DFT results

ZrTeS2 (Pm, No. 6) was studied in r2SCAN+D3(BJ), where its DOS near E_F (about ±0.4 eV) equals 0.142 states/eV per atom and its E_mix (ref. ZrS3 and ZrTe3, both P21/m) equals 91.35 meV atom⁻¹.

Within mBEEF, a two-dimensional (2D) nanosheet of TeAsCl (P63mc, No. 186) (1-layer slab) (remark: doubtful) is found to have an ionization energy of 7.50 eV.

The (10-10) surface of BiLa3Se2 (P-3m1, No. 164) (d_slab = 11.4 Å) was studied in SevenNet-l3i5 (machine-learned potential), where its E_surf equals 0.78 J/m^2.

AlRe8Zr3 (P3m1, No. 156) was studied in DFT (r2SCAN), where its cell volume per atom equals 17.0 Å^3/atom.